Simulation summary

isolated slab with 8 metal-atom layers built from bulk ferroelectric Pca21 ZrO2 in the (011) orientation, polar axis c, with 3 H2O taken up on each face and 1 × (H⁺ taken off on the positive face and H⁺ added on the negative face) per 38 Å² cell by r²SCAN+rVV10 (remark: not checked against measurements) -> percent change in the distance between cation planes 1 and 2 with respect to the bulk (counting from the positively polarized surface) -8.3 %, percent change in the distance between cation planes 2 and 3 with respect to the bulk (counting from the positively polarized surface) 1.9 %, percent change in the distance between cation planes 3 and 4 with respect to the bulk (counting from the positively polarized surface) -1.6 %, percent change in the distance between cation planes 4 and 5 with respect to the bulk (counting from the positively polarized surface) 0.6 %, percent change in the distance between cation planes 5 and 6 with respect to the bulk (counting from the positively polarized surface) -0.6 %
free-standing (112) slab of tetragonal (P42/nmc) HfO2 with 8 cation layers, indexed on a 3.6 × 3.6 × 5.2 Å cell, with 3 HCl taken up on each face per 36 Å² cell by r²SCAN+rVV10 (remark: not checked against measurements; it may have no barrier to the lower form; sensitive to the arrangement of H; only metastable) -> percentage change from bulk in the separation of cation layers 1 and 2 (labelled from the surface whose vacuum level is higher) -2.0 %, percentage change from bulk in the separation of cation layers 2 and 3 (labelled from the surface whose vacuum level is higher) -0.6 %, percentage change from bulk in the separation of cation layers 3 and 4 (labelled from the surface whose vacuum level is higher) 1.0 %, percentage change from bulk in the separation of cation layers 4 and 5 (labelled from the surface whose vacuum level is higher) -0.8 %, percentage change from bulk in the separation of cation layers 5 and 6 (labelled from the surface whose vacuum level is higher) 0.7 %, percentage change from bulk in the separation of cation layers 6 and 7 (labelled from the surface whose vacuum level is higher) 2.0 %
free-standing (100)-oriented anatase TiO2 film (I41/amd, 8 cation layers thick), 2×1 cell, with 2 × (3 O replaced by 2 N) on each face per 72 Å² cell by r²SCAN+rVV10 (remark: not checked against measurements) -> bulk-referenced out-of-plane strain between cation planes 1 and 2 (labeled from the surface, two-face average) -0.6 %, bulk-referenced out-of-plane strain between cation planes 2 and 3 (labeled from the surface, two-face average) -4.0 %, bulk-referenced out-of-plane strain between cation planes 3 and 4 (labeled from the surface, two-face average) 4.5 %, bulk-referenced out-of-plane strain between cation planes 4 and 5 (labeled from the surface, two-face average) -2.9 %
6-cation-layer (100) free-standing slab of ZnO in the body-centred tetragonal (P42/mnm) phase, indexed on a 5.5 × 5.5 × 3.3 Å cell, 2×1 cell, with 4 H2O taken up on each face per 36 Å² cell by r²SCAN+rVV10 (remark: not checked against measurements) -> bulk-referenced out-of-plane strain between cation planes 1 and 2 (labeled from the surface, two-face average) 0.8 %, bulk-referenced out-of-plane strain between cation planes 2 and 3 (labeled from the surface, two-face average) 0.2 %, bulk-referenced out-of-plane strain between cation planes 3 and 4 (labeled from the surface, two-face average) 0.1 %
isolated slab with 6 metal-atom layers built from bulk ferroelectric Pca21 Hf0.5Zr0.5O2 in the (001) orientation, polar axis c, Hf and Zr in alternate planes, with 2 H2O taken up on each face per 26 Å² cell, faces named by its polarization as cut by r²SCAN+rVV10 (remark: not checked against measurements; the film left that phase as it relaxed, and what it became depends on the search) -> percent change in the distance between cation planes 1 and 2 with respect to the bulk (counting from the positively polarized surface) 9.4 %, percent change in the distance between cation planes 2 and 3 with respect to the bulk (counting from the positively polarized surface) -7.2 %, percent change in the distance between cation planes 3 and 4 with respect to the bulk (counting from the positively polarized surface) 11.1 %, percent change in the distance between cation planes 4 and 5 with respect to the bulk (counting from the positively polarized surface) -7.5 %, percent change in the distance between cation planes 5 and 6 with respect to the bulk (counting from the positively polarized surface) 9.9 %
isolated (0001)-oriented La2O3 film with 4 cation layers, taken from the hexagonal P-3m1 structure, indexed on a 3.9 × 3.9 × 6.1 Å cell, at -2% biaxial strain, bare by r²SCAN+rVV10 (remark: this method missed its lab check) -> bulk-referenced out-of-plane strain between cation planes 1 and 2 (labeled from the surface, two-face average) 0.1 %, bulk-referenced out-of-plane strain between cation planes 2 and 3 (labeled from the surface, two-face average) 0.0 %